According to PBEsol on r2SCAN geometries, an excess Y atom in non-crystalline Si3N4 (charge +1, Fermi level at mid-gap, mean over cells' lowest sites) (remark: not checked against measurements; a learned potential made the glass; the guest binds to a flaw of the glass in some cells; the glass settled further in some cells) has an insertion energy relative to bulk Y of -1.83 eV and a solution energy relative to a free yttrium atom of -6.44 eV.
According to PBEsol on rescaled r2SCAN geometries, the V_Si–N complex in titanium disilicide (space group Fddd, no. 70) (N next to 1 Si and 3 Ti, including the vacancy's formation, N taken from NH3 with release of H2, removed Si referred to the pure element) (remark: not checked against measurements) has a solution energy without ZPE correction of 3.38 eV and a heat of solution with the ZPE correction calculated in r2SCAN of 2.95 eV.
At the rev-vdW-DF2 on r2SCAN+rVV10 geometries level, one H2 molecule in glassy SiO2 (at one cell's lowest site, centred 3.03 Å from the nearest atom of the undisturbed glass, closest contact H to O 2.74 Å) (remark: not checked against measurements; a learned potential made the glass) shows a solution energy (relative to the free gas, negative if bound) of -0.13 eV.
At the DFT (r2SCAN) level, an excess Cu atom in non-crystalline CaMgSi2O6 (charge 0, mean over cells' lowest sites) (remark: not checked against measurements; a learned potential made the glass) shows an insertion energy relative to bulk Cu of 2.88 eV and a solution energy relative to a free copper atom of -1.02 eV.
At the DFT (r2SCAN) level, S at an interstitial site in copper (space group Fm-3m, no. 225) (most stable site, S next to 6 Cu, S taken from S2 gas) (remark: not checked against measurements) shows a solution energy without ZPE correction of 2.08 eV and a ZPE-corrected solution energy of 2.12 eV.
According to HSE06 on r2SCAN geometries, an extra Ga atom in borosilicate glass with four B to 15 Si (charge +1, Fermi level at mid-gap, mean over cells' lowest sites) (remark: not checked against measurements; the glass is a bond-switching model) has a solution energy relative to a free gallium atom of -1.95 eV.
At the r2SCAN+rVV10 level, one H2O molecule in glassy Sc2O3 (at one cell's lowest site, centred 2.3 Å from the nearest atom of the undisturbed glass, closest contact H to O 1.46 Å) (remark: not checked against measurements; a learned potential made the glass; for the intact gas, which may also react with the glass) shows a solution energy (relative to the free gas, negative if bound) of -0.75 eV and a zero-point energy correction to the solution energy of 0.08 eV.
At the HSE06 on r2SCAN geometries level, an excess Al atom in non-crystalline CaMgSi2O6 (charge +2, Fermi level at mid-gap, mean over cells' lowest sites) (remark: not checked against measurements; a learned potential made the glass; charge or spin leaves the guest in some cells) shows a solution energy relative to a free aluminum atom of -4.59 eV.
According to r2SCAN on r2SCAN+rVV10 geometries, one H2O molecule in glassy Ga2O3 (at one cell's lowest site, centred 2.59 Å from the nearest atom of the undisturbed glass, closest contact H to O 1.43 Å) (remark: not checked against measurements; a learned potential made the glass; bonds of the glass change; for the intact gas, which may also react with the glass) has a solution energy (relative to the free gas, negative if bound) of -0.76 eV.
According to optB86b-vdW on r2SCAN geometries, Mo at the W position in tungsten hemicarbide (space group P-31m, no. 162) (remark: not checked against measurements) has an E_sol(Mo), μ_Mo = E_bulk(Mo), μ_W = E_bulk(W) of -0.21 eV.
According to HSE06 on r2SCAN geometries, an extra Na atom in H-free amorphous silicon oxycarbide with 9% C (charge +1, Fermi level at mid-gap, mean over cells' lowest sites) (remark: not checked against measurements; the glass is a bond-switching model) has a solution energy relative to a free sodium atom of -2.80 eV.
At the optB86b-vdW on r2SCAN geometries level, Cr on Cu's site in CuAl2 (space group I4/mcm) (rich limits set by the pure elements or spontaneous vacancies, ignoring other compounds) (remark: not checked against measurements) shows a solution energy of Cr under Cu-rich conditions, relative to bulk Cr of 1.03 eV and a solution energy of Cr under Al-rich conditions, relative to bulk Cr of 0.55 eV.
According to DFT (r2SCAN), an excess Zn atom in non-crystalline MgAl2O4 (charge +1, Fermi level at mid-gap, mean over cells' lowest sites) (remark: not checked against measurements; a learned potential made the glass) has an insertion energy relative to bulk Zn of 1.57 eV and a solution energy relative to a free zinc atom of 0.09 eV.
According to DD-PBE0 on r2SCAN geometries, an extra Mg atom in amorphous SiOₓ with x = 1.5 (charge 0, mean over cells' lowest sites) (remark: not checked against measurements; the glass is a bond-switching model; the glass settled further in some cells) has a solution energy relative to a free magnesium atom of -0.40 eV.
According to r2SCAN on r2SCAN+rVV10 geometries, one H2 molecule in amorphous SiOₓ with x = 1.75 (modelled as Si40O70) (at one cell's lowest site, centred 3.08 Å from the nearest atom of the undisturbed glass, closest contact H to O 2.73 Å) (remark: not checked against measurements; the glass is a bond-switching model) has a solution energy (relative to the free gas, negative if bound) of -0.05 eV.
At the r2SCAN+rVV10 on r2SCAN geometries level, interstitially incorporated K in H-containing amorphous SiBCN (8% H) (charge +1, Fermi level at mid-gap, mean over cells' lowest sites) (remark: not checked against measurements; the glass is a bond-switching model; the guest binds to a flaw of the glass in some cells; the glass settled further in some cells) shows an insertion energy relative to bulk K of -1.89 eV and a solution energy relative to a free potassium atom of -2.81 eV.
At the RPBE on rescaled r2SCAN geometries level, interstitial F in TiAlN2 (space group I41/amd) (most stable site, F takes a site of N and pushes that atom out, F next to 2 Al and 3 Ti and 1 N, host N displaced off the lattice sites, F taken from F2 gas) (remark: not checked against measurements) shows a solution energy without ZPE correction of 1.95 eV and a heat of solution with the ZPE correction calculated in r2SCAN of 1.99 eV.
At the r2SCAN+rVV10 on r2SCAN geometries level, atomic Ga incorporated interstitially in a-C:H ([H] = 36 at.%) (charge 0, mean over cells' lowest sites) (remark: not checked against measurements; the glass is a bond-switching model; charge or spin leaves the guest in some cells; the glass settled further in some cells) shows an insertion energy relative to bulk Ga of 1.87 eV and a solution energy relative to a free gallium atom of -1.16 eV.
At the DFT (r2SCAN) level, Li at the Si position in moly disilicide (space group I4/mmm, no. 139) (remark: not checked against measurements; may not be converged with the cell's size) shows an E_sol(Li), μ_Li = E_bulk(Li), μ_Si = E_bulk(Si) of 0.96 eV.
At the DFT (r2SCAN) level, an excess Na atom in non-crystalline La2Si2O7 (charge +1, Fermi level at mid-gap, mean over cells' lowest sites) (remark: not checked against measurements; a learned potential made the glass) shows an insertion energy relative to bulk Na of -1.89 eV and a solution energy relative to a free sodium atom of -2.97 eV.
According to RPBE on rescaled r2SCAN geometries, F trapped at a vacancy of Ni in NiAl (space group Pm-3m) (F next to 2 Al, including the vacancy's formation, F taken from F2 gas, removed Ni referred to the pure element) (remark: not checked against measurements) has a solution energy without ZPE correction of -0.48 eV and a heat of solution with the ZPE correction calculated in r2SCAN of -0.46 eV.
At the PBEsol on r2SCAN geometries level, an extra Ca atom in amorphous SiBCN with 8% H (charge 0, mean over cells' lowest sites) (remark: not checked against measurements; the glass is a bond-switching model; the guest binds to a flaw of the glass in some cells; the glass settled further in some cells) shows an insertion energy relative to bulk Ca of -3.25 eV and a solution energy relative to a free calcium atom of -5.36 eV.
At the rev-vdW-DF2 on r2SCAN+rVV10 geometries level, one Ne atom in glassy Si3N4 (at one cell's lowest site, centred 2.7 Å from the nearest atom of the undisturbed glass, closest contact Ne to N 2.72 Å) (remark: not checked against measurements; a learned potential made the glass) shows a solution energy (relative to the free gas, negative if bound) of 0.20 eV.
At the DFT (r2SCAN) level, Ag at the N position in Ta4N5 (space group I4/m, no. 87) (the lowest of the inequivalent sites, rich limits set by the pure elements or spontaneous vacancies, ignoring other compounds) (remark: not checked against measurements) shows a solution energy of Ag under Ta-rich conditions, relative to bulk Ag of 2.90 eV and a solution energy of Ag under N-rich conditions, relative to bulk Ag of 4.46 eV.